First-principles data

crystal	system	theory	remark	equilibrium trap charge state with E<sub>F</sub> at E<sub>v</sub> of a-Si<sub>3</sub>N<sub>4</sub> [e]	stable defect charge for the Fermi level at the bottom of the conduction band of amorphous Si<sub>3</sub>N<sub>4</sub> [e]
Ge on Si's site near the interface of SiO2 on Si3N4	0.9 Å into the amorphous SiO2 from interface 2, at a site bonded to 1 N + 3 O	HSE06	one site in one model; shallow levels aren't counted	0.00	-2